| Compound | Space group | Case | Functional | Remark | Result |
|---|---|---|---|---|---|
| ZnH(NiPr2) → ZnH + NiPr2 (gas phase) | - | - | B2GP-PLYP-D3(BJ)//ωB97X-D3(BJ) | not checked against measurements | BDE at 0 K 3.16 eV |
| bare TiN(100) surface | - | reaction ZrCl4 → ZrCl3* + Cl* (dissociative adsorption), lateral cell area of 1.16 nm² | rev-vdW-DF2//r²SCAN+rVV10 | r2SCAN+rVV10 missed its lab check on barriers | ΔE‡ (from the adsorbed state) 1.42 eV; transition-state energy relative to the separated reactants -1.97 eV; reverse activation energy 0.06 eV |
| amorphous In-Ga-Zn-O (In:Ga:Zn = 3:1:2) | - | In atom (neighbours O at 2.09, 2.10, 2.16, 2.17, 2.37 and 2.41 Å; nearest metal Ga at 3.14 Å; 2.84 Å from the defect) at interstitial H (charge +1; as a hydroxyl; nearest metals Ga at 2.7 Å, In at 2.8 Å, In at 2.8 Å, In at 2.8 Å and Zn at 2.9 Å) | HSE06 ΔSCF on r²SCAN geometries | not checked against measurements; a learned potential made the glass; includes a lasting rearrangement of the glass; without the cell's charged background, about 0.2 eV higher per unit of positive charge | indium 3d core-level binding energy minus its mean value in the film without defects 0.24 eV |
| Al5W | P6322 | W on Al's site paired with one Al vacancy | RPBE + transition-state theory with r²SCAN vibrations | the same calculation in r2SCAN missed its lab check on diffusion in compounds; a lower path may exist | log₁₀ of the defect's own diffusivity parallel to c (cm²/s, not multiplied by defect concentration) at 300 °C -21.2 |
| α-Al2O3 | R-3c | Ga on Al's site next to interstitial H, charge -1, atom: Al with 1 H at 1.75 Å and 6 O at 1.87 to 2.09 Å, 1.8 Å from the defect | r2SCAN | - | QTAIM atomic charge of Al in the ground state 2.52 e; Bader charge difference Δq of Al (defective minus pristine crystal) 0.00 e |
| gas-phase dissociative ionization e⁻ + Mo(PhEt)(CO)3 → Mo(PhEt)(CO)2 + CO⁺ + 2 e⁻ | - | PhEt: ethylbenzene | B2GP-PLYP-D3(BJ)//ωB97X-D3(BJ) | not checked against measurements | thermochemical reaction threshold ΔE(0 K) 16.39 eV |
| amorphous In-Zn mixed oxide with a molar In-to-Zn ratio of 1:1 | - | O atom (bonded to 2 In and 2 Zn; 3.94 Å from the defect) at an O vacancy holding two H (charge +2; as one H on metal and a hydroxyl; the missing O was bonded to 4 In; nearest metals In at 2.0 Å, In at 2.1 Å, In at 2.4 Å, In at 2.6 Å and In at 3.5 Å) | HSE06 on r²SCAN geometries | such values missed their lab check; a learned potential made the glass | nuclear quadrupole coupling constant C_Q of ¹⁷O -2.51 MHz |
| SiGe (F-43m) with P replacing 1.56% of the Ge atoms (3.7×10²⁰ cm⁻³) | - | ordered alloy, periodic dopants in charge state q = 0, undoped lattice parameters from r2SCAN, w/o SOC | HSE06 on r²SCAN geometries | this method missed its lab check | optical effective mass of the undoped host in the rigid-band approximation at the same electron concentration 0.326 m_0; unscreened Drude plasma frequency of the pure host with equivalent rigid-band electron doping 1.25 eV |
| GaN (wurtzite), Be content 12.5% and Si content 12.5% of cation sites | - | zero pressure, one Ga36Be6Si6N48 SQS | HSE06 | not checked against measurements | lattice constant a 3.110 angstrom; unit-cell parameter c 5.059 angstrom |
| CaPd2Si2 | I4/mmm | r2SCAN structure | r2SCAN | - | (ρ₀λ)_a, constant mean free path 10.9 ×10⁻¹⁶ Ω m²; resistivity–mean free path product for transport along c, constant-λ approximation 11.6 ×10⁻¹⁶ Ω m²; ρ·λ (constant-MFP model, with ρ taken as 3/Tr σ) 11.1 ×10⁻¹⁶ Ω m² |
| pseudomorphic Al0.5Ga0.5N layer on a GaN(0001) substrate | - | N atom (bonded to 1 Al at 1.90 Å and 3 Ga at 1.95 Å; 0.9 Å into the GaN from the interface at the N face (000-1) of GaN) in a stack | HSE06 | one small model of the interface; the alloy is an ordered stand-in | IAO atomic charge of nitrogen in the electronic ground state -0.91 e |
| gas-phase I-loss channel [GaBr2I]⁺ → [GaBr2]⁺ + I | - | - | ωB97M-V//ωB97X-D3(BJ) | not checked against measurements | dissociation energy at 0 K 0.77 eV |
| aqueous [Al(C6H6O7)(H2O)3]⁺ | - | octahedral, singlet, ligand bound by 1 alcohol OH and 2 carboxyl O, protonated at carboxyl O and coordinated alcohol O; ligand, in any protonation state: citrate | ωB97M-V/SMD//B3LYP-D4 with no outer waters | - | IAO partial charge of Al 1.50 e; intrinsic atomic orbital charge on the citrate ligand -1.17 e; mean q_IAO per H₂O ligand 0.22 e; most positive H atomic charge (IAO) 0.459 e |
| N_O in amorphous In-Ga-Zn-O (In:Ga:Zn = 2:3:1) | - | Fermi level at the conduction band edge, reference states ½N2 and ½O2, oxygen site with original nearest neighbors Ga (1.87 Å) and In (2.12, 2.14 Å) | r2SCAN | a learned potential made the glass; not checked against measurements, and a related check on crystals missed; a single hole may be bound too weakly; one site in one model | ΔE_f (charge 0) 4.59 eV |
| InLi2Pt | F-43m | r2SCAN lattice parameters and atomic positions | r2SCAN | - | G/A (ballistic) across (001) 0.818 ×10¹⁵ S/m²; G/A (ballistic) across (110) 0.779 ×10¹⁵ S/m²; G/A (ballistic) across (111) 0.785 ×10¹⁵ S/m² |
| Si(001)-(2×1):H surface, apart from the reacting sites | - | reaction SiH2Cl2(g) → SiH2Cl* + Cl* (dissociative adsorption) at neighbouring atoms of two dimers in one row (bare Ge and bare Ge), lateral cell area of 2.36 nm² | transition-state theory on HSE06-D3(BJ)//r²SCAN+rVV10 | r2SCAN+rVV10 missed its lab check on barriers; a barrierless path may exist | log10 of the reaction rate per free site in s⁻¹ from the gas at 1 Torr and 400 °C 3.8; log10 of the reaction rate per free site in s⁻¹ from the gas at 1 Torr and 600 °C 3.3; log10 of the reaction rate per free site in s⁻¹ from the gas at 1 Torr and 800 °C 3.0; log10 of the reaction rate per free site in s⁻¹ from the gas at 1 Torr and 1000 °C 2.9; common logarithm of the rate constant in s⁻¹ for the adsorbed reactant to cross the barrier at 400 °C 10.6; common logarithm of the rate constant in s⁻¹ for the adsorbed reactant to cross the barrier at 600 °C 10.9 |